| Formula | Space group | expt. | Theory | Result |
|---|---|---|---|---|
| ordered Mg0.25Cd0.25Zn0.5Se | I-42m | - | r2SCAN and r2SCAN+rVV10 | refractive index n⊥ for polarisation normal to c 2.402; nc 2.400 |
| Al5O3N3 | Pmm2 | - | r2SCAN | refractive index for light polarized along the a axis 1.858; refractive index nb (E ∥ b) 1.799; nc 1.839 |
| In2S3 | Imm2 | In2S3 (γ, P-3m1): refractive index 3.06 (300 K, As-doped), refractive index 2.84 (300 K, Sb-doped) | r2SCAN | refractive index for light polarized along the a axis 2.375; refractive index nb (E ∥ b) 2.392; nc 2.339 |
| Ga2TeSeS | Cc | - | r2SCAN and r2SCAN+rVV10 | refractive index with the optical electric field at polar angle 63° from the z-axis and azimuthal angle 0° from the x-axis 2.572; refractive index nb (E ∥ b) 2.606; refractive index with the optical electric field at polar angle 27° from the z-axis and azimuthal angle 180° from the x-axis 2.714 |
| MgGa2SnN4 | I-42m | - | r2SCAN | refractive index n⊥ for polarisation normal to c 2.381; nc 2.417 |
| SeS | C2 | - | r2SCAN and r2SCAN+rVV10 | refractive index nb (E ∥ b) 2.273; refractive index with the optical electric field at polar angle 88° from the z-axis and azimuthal angle 180° from the x-axis 2.473; refractive index with the optical electric field at polar angle 2° from the z-axis and azimuthal angle 0° from the x-axis 2.941 |
| ordered Mg0.5Zn0.5O | Pmc2_1 | - | r2SCAN | refractive index for light polarized along the a axis 1.848; refractive index nb (E ∥ b) 1.822; nc 1.852 |
| Ag2Bi2O2SeS | P4mm | - | r2SCAN | refractive index n⊥ for polarisation normal to c 3.276; nc 3.100 |
| LiSi2N3 | Cmc2_1 | - | r2SCAN | refractive index for light polarized along the a axis 2.019; refractive index nb (E ∥ b) 1.977; nc 2.019 |
| Cu2AlBS4 | I-4 | - | r2SCAN | refractive index n⊥ for polarisation normal to c 2.618; nc 2.582 |
| SrCaMgAs2 | Cmc21 | - | r2SCAN and r2SCAN+rVV10 | refractive index for light polarized along the a axis 2.786; refractive index nb (E ∥ b) 2.771; nc 2.782 |
| chalcopyrite ZnSiAs2 | I-42d | refractive index 3.2593 (at 1600 nm, in the basal plane, 298 K), refractive index 3.1953 (at 11500 nm, along c, 300 K) | r2SCAN | refractive index n⊥ for polarisation normal to c 3.309; nc 3.339 |
| hexagonal NdPO4 | - | NdPO4 (monazite, P21/c): refractive index 1.86 (at 589 nm, greatest principal value, natural mineral) | r2SCAN | refractive index n⊥ for polarisation normal to c 1.631; nc 1.732 |
| TiNb(PO4)3 | R3c | - | r2SCAN | refractive index n⊥ for polarisation normal to c 1.889; nc 1.840 |
| Na3ReO5 | P3121 | - | r2SCAN | refractive index n⊥ for polarisation normal to c 1.728; nc 1.741 |
| BaAgGaF6 | P312 | - | r2SCAN | refractive index n⊥ for polarisation normal to c 1.504; nc 1.473 |
| ordered AgSn0.5Si0.5S2 | Pmn2_1 | - | r2SCAN | refractive index for light polarized along the a axis 2.918; refractive index nb (E ∥ b) 2.486; nc 2.616 |
| ordered W0.5Mo0.5S2 | Amm2 | - | r2SCAN and r2SCAN+rVV10 | refractive index for light polarized along the a axis 3.725; refractive index nb (E ∥ b) 2.306; nc 3.695 |
| CuInSiS4 | I-4 | - | r2SCAN | refractive index n⊥ for polarisation normal to c 2.502; nc 2.476 |
| K4SrSi3O9 | Ama2 | - | r2SCAN | refractive index for light polarized along the a axis 1.592; refractive index nb (E ∥ b) 1.589; nc 1.590 |
| CoInTeO6 | P312 | - | r2SCAN | refractive index n⊥ for polarisation normal to c 2.320; nc 2.042 |
| CdGa4As4S | R3m | - | r2SCAN | refractive index n⊥ for polarisation normal to c 3.248; nc 3.148 |
| AgAlP2S6 | Fdd2 | - | r2SCAN | refractive index for light polarized along the a axis 2.106; refractive index nb (E ∥ b) 2.239; nc 2.429 |
| AsSeS | P2_1 | - | r2SCAN and r2SCAN+rVV10 | refractive index nb (E ∥ b) 2.491; refractive index with the optical electric field at polar angle 44° from the z-axis and azimuthal angle 0° from the x-axis 2.586; refractive index with the optical electric field at polar angle 46° from the z-axis and azimuthal angle 180° from the x-axis 2.691 |
| MgIn2SnO6 | R3 | - | r2SCAN | refractive index n⊥ for polarisation normal to c 2.020; nc 1.971 |
| ZnInGaTeSe3 | P1 | - | r2SCAN and r2SCAN+rVV10 | refractive index with the optical electric field at polar angle 58° from the z-axis and azimuthal angle 32° from the x-axis 2.673; refractive index with the optical electric field at polar angle 80° from the z-axis and azimuthal angle 128° from the x-axis 2.692; refractive index with the optical electric field at polar angle 34° from the z-axis and azimuthal angle −126° from the x-axis 2.720 |
| Zn5Te4S | Imm2 | - | r2SCAN and r2SCAN+rVV10 | refractive index for light polarized along the a axis 2.735; refractive index nb (E ∥ b) 2.742; nc 2.726 |
| Na2TiF6 | P321 | refractive index 1.419 (hexagonal, at 589 nm, in the basal plane), refractive index 1.412 (hexagonal, at 589 nm, along c) | r2SCAN | refractive index n⊥ for polarisation normal to c 1.440; nc 1.428 |
| tetragonal PbTiO3 | P4mm | refractive index 2.6676 (at 632.8 nm, in the basal plane, 298 K), refractive index 2.5623 (at 1152 nm, along c, 298 K) | r2SCAN | refractive index n⊥ for polarisation normal to c 2.458; nc 2.394 |
| In2SiTe | I-42d | - | r2SCAN | refractive index n⊥ for polarisation normal to c 3.444; nc 3.433 |
| SrZn(AsO4)(OH) | P2_12_12_1 | - | r2SCAN | refractive index for light polarized along the a axis 1.780; refractive index nb (E ∥ b) 1.778; nc 1.800 |
| La2CuSbS5 | Ima2 | - | r2SCAN | refractive index for light polarized along the a axis 3.199; refractive index nb (E ∥ b) 3.097; nc 3.057 |